Simulation summary

Within GGA-PBEsol, the (110) facet of tetragonal Pd4MoW in P4/mmm, #123 (7.7 Å thin film) is found to have a surface energy of 2.42 J/m². The (010) facet of orthorhombic CdMgS2 in Pna2_1, #33 (12.2 Å thin film) was studied in r²SCAN, where its surface energy equals 0.54 J/m². The (010) facet of orthorhombic Fe3B (triiron boride) in Pnma, #62 (16.3 Å thin film) was studied in GAM (remark: doubtful: it includes the strain energy of another functional's geometry), where its surface energy equals 3.08 J/m². The (010) facet of monoclinic Zn3CdTe4 in Cm, #8 (10.9 Å thin film) was studied in CHGNet 0.3.0+D3(BJ) (machine-learned potential), where its surface energy equals 0.28 J/m². The (110) surface of TiNbWAl in P4mm (4.6 Å film) was studied in PET-OMat-S (machine-learned potential), where its surface energy equals 2.12 J/m². The (101) facet of tetragonal WGe2 (tungsten digermanide) in I4/mmm, #139 (6.1 Å thin film) was studied in GGA-PBEsol, where its surface energy equals 1.84 J/m². The (100) facet of tetragonal AgTi2 in I4/mmm, #139 (4.4 Å thin film) was studied in HSE (remark: doubtful: it includes the strain energy of another functional's geometry), where its surface energy equals 2.00 J/m². The (010) facet of orthorhombic IrPTe in Pmn2_1, #31 (9.8 Å thin film) was studied in SOGGA, where its surface energy equals 1.57 J/m².